Simulation summary

With PET-OMat corrected by r2SCAN, we obtain for the silver neptunium oxide AgNpO4 (Cmmm, orthorhombic) (temperature: 1000) a max(αa, αb, αc) − min(αa, αb, αc) for 300–1000 K (MD, DFT-corrected potential) of 18.8 ×10⁻⁶ K⁻¹.